{"formula": "H/Ru(0001) (1 ML, fcc hollow)", "case": "N atom (in C12H31MoN4, which has no bond to the surface; bonded to 2 C and Mo) of reacted Mo(NtBu)2(NMe2)2 (turned into C12H31MoN4 (with H from the slab, with no bond to the surface)), 0.63 nm⁻² coverage", "xc": "PBEsol ΔSCF on r2SCAN+rVV10 geometries", "remark": "not checked against measurements; other products may be lower; a charge-transfer final state, so the main line may lie higher", "core-level N 1s binding-energy shift (relative to N bonded to 2 C and Mo in gaseous Mo(NtBu)2(NMe2)2, after adding the adsorbate-free surface's work function) [eV]": 0.71}
{"formula": "short-circuited Pt/BaTiO3/Pt heterostructure (tetragonal P4mm film, all layers (001)-oriented)", "case": "film of 17 cation planes ending in TiO2, fcc Pt taking the film's in-plane lattice, abrupt single-domain model, one complete Sn layer replacing the outermost cations at the top interface, top interface at the head of P", "xc": "HSE06 band edges on the r2SCAN+rVV10 line-up", "remark": "this method missed its lab check", "φBn at the interface where P points from the electrode into the film [eV]": 0.89, "electron SBH at the interface on the head side of the polarization vector [eV]": 2.03, "hole barrier height for polarization directed away from the interface [eV]": 2.47, "φBp at the interface where P points from the film into the electrode [eV]": 1.33}
{"formula": "post-abstraction complex for Ga(C2H5)3 + NH2 → Ga(C2H4)(C2H5)2 + NH3 (gas phase)", "case": "doublet spin state", "xc": "PW6B95-D3(BJ)//ωB97X-D3(BJ)", "remark": "not checked against measurements", "298 K enthalpy referenced to the isolated reactants [kJ/mol]": -125.5}
{"formula": "Ir at the Σ3 (112)[1-10] symmetric tilt grain boundary in bcc Mo", "case": "one solute atom per 0.73 nm²", "xc": "r²SCAN", "remark": "this method missed its lab check", "min E_seg vs. substitutional solute in bulk Mo (E_seg < 0: segregation favored) [eV]": -0.57}